Simulation summary

| Formula | Space group | Case | Theory | Remark | Result |
|---|---|---|---|---|---|
| monoclinic hafnium dioxide | P21/c | (F_O–N_O) defect complex, lowest-energy structure taken separately for each charge | DD-r2SCAN | the supercell may bias an open shell's anisotropy; unreliable, as a carrier is only weakly bound; not checked against measurements | minimum principal component of the elastic dipole tensor, charge state -1, Fermi level at the valence band maximum (positive for expansion) 1.6 eV; intermediate principal component of the defect elastic dipole in charge state -1, Fermi energy at the valence-band maximum, positive for a defect that expands the host 2.9 eV; largest eigenvalue of the defect force-dipole tensor at charge -1, with the Fermi level at the valence band edge (positive when the defect expands the lattice) 11.3 eV |
| aluminum–cobalt neutral-atom pair in isolation | - | lowest state identified, spin-unrestricted SCF | scalar-relativistic r2SCAN | - | N↑ − N↓ at 2 Å separation 2 |
| B-tantalum(V) oxide | - | Ir_Ta | HSE06 | a charge may not be stable; the carriers may be the host's own | most positive thermodynamically stable charge state 4 e |
| CHF3 adsorbed on dried amorphous SiO2, with strained, exposed Si and 1.4 free OH per nm² | - | coverage 0.69 per nm², intact | r2SCAN+rVV10 | one small patch, and a learned potential made the glass; the surface is metastable, as it has a lower form | net charge of the adsorbed species by Bader partitioning -0.01 e; adsorption-induced vacuum level shift -0.02 eV |
| aluminum–rhodium neutral-atom pair in isolation | - | lowest state found, referenced to the free atoms | scalar-relativistic ωB97M-V | not checked against measurements | V(r = 1.1 Å) 57.88 eV; V(r = 1.2 Å) 34.72 eV; V(r = 1.3 Å) 20.27 eV; V(r = 1.4 Å) 11.20 eV; V(r = 1.5 Å) 5.469 eV; V(r = 1.6 Å) 1.833 eV |
| 3C-carborundum | F-43m | Ar_i | DD-RSH-CAM | - | nearest-neighbor Ar-C distance (charge state +2) 1.74 angstrom; nearest-neighbor Ar-C distance (charge state +1) 1.74 angstrom; nearest-neighbor Ar-C distance (charge state 0) 1.75 angstrom |
| a-GaZnO (Ga:Zn = 1:5) | - | Zn atom (neighbours O at 1.93, 1.96 and 2.06 Å; nearest metal Ga at 2.71 Å; 1.96 Å from the defect) at an O vacancy holding one H (charge 0; as H on metal; the missing O was bonded to 1 Ga and 3 Zn; nearest metals Ga at 1.6 Å, Zn at 2.0 Å, Zn at 2.1 Å, Zn at 2.8 Å and Ga at 3.2 Å) | r²SCAN | not checked against measurements; a learned potential made the glass; the isotropic part lacks core polarization; this form is never the stable one in HSE06 | ⁶⁷Zn Fermi contact coupling constant 297 MHz; smallest-magnitude principal component of the zinc-67 hyperfine interaction 286 MHz; ⁶⁷Zn hyperfine coupling A_yy (intermediate-magnitude principal value) 289 MHz; principal ⁶⁷Zn hyperfine coupling constant of largest magnitude 316 MHz |
| Cl on O's site in a stack of orthorhombic Hf0.5Zr0.5O2 between W(001) electrodes | - | 2.3 Å from the electrode's outer plane at interface 1, at a site bonded to 2 Hf + 1 W, 7.5×10¹³ per cm² | HSE06 | one site in one model; includes a wider rearrangement of the stack; not checked against measurements | formation energy at the Fermi energy of the electrode, using Cl2 and O2 molecules as chemical potential references 3.18 eV |
| gas-phase oxidative addition Rh(C2H4)Cp + CH3OH → RhH(C2H4)(CH3O)Cp | - | - | PBE0-D3(BJ)//ωB97X-D3(BJ) | the same calculation in ωB97M-V missed its lab check on transition metals' reaction enthalpies | ΔH of reaction at 298 K -27.3 kJ mol⁻¹ |
| first transition state in the aqueous cleavage of the Ge-N bond of Ge(OH)3-NH2 (a cluster model of the oxidised surface of a nitride of Ge) by water | - | 3 further explicit waters, in pure water, associative path; at this point: Ge-O forms and 2 H transfers | B3LYP-D4/C-PCM | - | Ge–N distance to the leaving group 2.027 angstrom; abs(ν_imag) 912 cm^-1; incipient Ge–O bond length 2.166 angstrom; ∠(forming bond, bond to LG) 174 degrees |
| gas-phase reaction BH2(nPr) → BH + C3H8 | - | - | PBE0-D3(BJ) | not checked against measurements | enthalpy change of the reaction at 298 K 375.1 kJ mol⁻¹; ΔrS(298 K, 1 bar) 126 J/(mol K) |
| rutile stannic oxide | - | W_Sn, charge state +2, free-carrier scattering neglected, defect concentration 1 × 10²⁰ cm⁻³, directionally averaged | PBEsol (partly with r2SCAN force constants) + T-matrix and Boltzmann transport | the same calculation in r2SCAN missed its lab check on dopants that give free carriers; the change in the bonds probably reaches beyond the atoms calculated | lattice thermal conductivity κ_L at 300 K in the mass-only approximation for defect scattering 34.6 W/(m K) |
| TiN(111) slab capped by a complete O plane in place of the next N plane, with one O–H bond per three capping O atoms | - | N atom (in C6H19N2Si, which has no bond to the surface; bonded to 2 C and Si) of reacted SiMe2(NMe2)2 (turned into C6H19N2Si (with H from the slab, with no bond to the surface)), adsorption density 1.08 nm⁻² | PBEsol ΔSCF on r2SCAN+rVV10 geometries | its lab check passed, but had no case like this; an idealized termination; other products may be lower; the hole is probably overscreened in this small cell; a charge-transfer final state, so the main line may lie higher | N 1s BE (vs. E_F, one-point calibration to experiment) 400.75 eV; N 1s binding energy shift relative to the substrate peak 3.32 eV |
| gaseous CoH(chd)⁺ | - | doublet, rearranged, cation of: (1,3-cyclohexadiene)hydridocobalt | PBE0-D3(BJ)//ωB97X-D3(BJ) | - | electronic energy difference E(quartet) − E(doublet) 0.22 eV |
| zinc-blende GeSi | F-43m | Na on Ge's site | HSE06 | not converged with the cell's size | (1-/2-) thermodynamic transition level above the valence band edge 0.73 eV; (1-/2-) thermodynamic transition level below the conduction band edge 0.37 eV |
| (100) surface of β-ZrF4 | - | reaction Zr(acac)2* + 2 F* → Zr vacancy + ZrF2(acac)2(g) at a top Zr atom (originally bonded to 6 F), 1.54 nm² surface cell | r2SCAN+rVV10 | not checked against measurements; crowded by its periodic images | E_des(etch product) 4.51 eV |
| amorphous InGaZnO4 (cooled at 3 K/ps) | - | O atom (neighbours Ga at 1.88 Å (which has 4 O), Ga at 2.00 Å (3 O), Zn at 2.08 Å (4 O), Zn at 2.30 Å (4 O); 2.47 Å from the defect) at an O vacancy (charge 0; the missing O was bonded to 2 Ga and 2 Zn; nearest metals Ga at 1.5 Å, Zn at 1.8 Å, Zn at 1.9 Å, Ga at 2.4 Å and Zn at 3.5 Å) | LAK with a full core hole on r2SCAN geometries | such values missed their lab check; a learned potential made the glass | E_onset(with defect) − E_onset(without defect) for the same atom's O K-edge absorption -0.03 eV; centre-of-gravity shift of the O K-edge absorption spectrum with respect to the same atom in the defect-free cell -0.41 eV |
| thermal ALD of RhSi on Si-terminated MnP-type RhSi(011) (axes b < a < c) from [RhCl(CO)2]2, then SiH2Cl2 | - | doses: 10 Pa for 2 s then 100 Pa for 10 s, with 5 s purges | a mean-field microkinetic model on optB88-vdW//rev-vdW-DF2 (worse than guessing on published processes) | this model missed its lab check; growth from the precursor alone may be false; the model has no sink for the precursor's carbon, so any that stays limits growth; some by-products' volatility is assumed; saturation is unsure, as dense layers rebuild the surface; a dose's limit may be the assumed depth at some temperatures | bottom of the ALD process temperature window, scan of 50–400 °C 200 °C |
| SiHI2/NiSi(111) adsorption system (Ni/Si-terminated, precovered with 2.6 Si atoms nm⁻²) | - | surface cell area 1.16 nm² | r2SCAN+rVV10//rev-vdW-DF2 | the same calculation in rev-vdW-DF2 missed its lab check on clean surfaces; an adsorbed state may be short-lived | adsorption energy relative to that on the clean surface (positive = destabilized) 0.49 eV |
| cleavage of the W–O bond by HF in water for the WO2(OH)-OWO2OH cluster model of WO3 | - | plus 3 explicit H2O, etchant conc. 1 M, route beginning with attachment of the incoming group to the metal | ωB97M-V/C-PCM//B3LYP-D4 | this method missed its lab check; the change with temperature is unreliable; the metal has fewer neighbors than in many solids, so may react far more easily than its film; the metal may hold too few waters; ωB97M-V's barriers on metals are below measured ones; forms with a further bridge, which can be much lower, were left out | log10 of the Eyring rate constant per bond (s⁻¹) at 80 °C and 1 M etchant 4.0 |
| polar orthorhombic (Pca21) Hf0.5Zr0.5O2 | - | Hf16Zr16O64 SQS (one configuration), (111) film strained biaxially by -3%, collective polarization reversal, o-t-o path | r²SCAN | the same calculation in r2SCAN+rVV10 missed its lab check; the tetragonal structure is distorted; real films switch at far lower fields | E_c,int from the path's maximum slope, forward direction 13.7 MV/cm; intrinsic coercive field from the maximum slope of the switching path, backward 11.6 MV/cm |
| rutile TiO2 with 2 Al for Ti and 1 O vacancy in 16 formula units | - | lowest arrangement found, (101) film clamped to the lattice of SnO2, space group P1 | PBEsol | not checked against measurements; the rutile cell can't hold a distortion that may lower it; for one orientation of the dopants | lowest zone-centre optical mode frequency (47-atom cell, LO–TO splitting neglected) 70 cm^-1; max. optical phonon freq. at Γ (47-atom cell, no NAC) 855 cm^-1 |
| cubic diamond (carbon) | - | S_C | r²SCAN | - | Bader charge of the S atom in charge state +2 0.53 e; Bader charge of the S atom in charge state +1 0.61 e; Bader charge of the S atom in charge state 0 0.69 e; Bader charge of the S atom in charge state -1 0.60 e |
| polar orthorhombic (Pca21) HfO2 with Al on 12.5% of the cation sites and compensating vacancies on 3.12% of the O sites, with the dopants filling adjacent cation planes in turn, normal to the polar phase's b axis | - | cell and ions relaxed to zero stress, Hf28Al4O62 cell, single-domain state, 1 along the long axis, 3 along P measured from the fluorite phase | LDA | not checked against measurements | piezoelectric stress coefficient e33 -1.47 C/m²; piezoelectric stress coefficient e31 -1.08 C/m²; piezoelectric stress coefficient e32 -1.18 C/m²; piezoelectric stress coefficient e15 -0.17 C/m²; piezoelectric stress coefficient e24 0.54 C/m² |